Calculations on an Ir(Si) center in β-Si3N4 (space group P63/m, no. 176) (charge 0, spin 1/2, about Cs symmetry, nucleus: Ir with 5 N at 1.86 to 2.49 Å, part of the defect and with the most spin) with HSE (remark: transition-metal guests' couplings missed their lab check; much of the isotropic part may be the PAW potential's error; the PAW potential made test molecules' isotropic parts too large; the orbital term is left out, and may be large; the isotropic part lacks core polarization; in a test radical the isotropic part was over 25% off the all-electron value) yield a ¹⁹³Ir isotropic hyperfine parameter a of -49.5 MHz.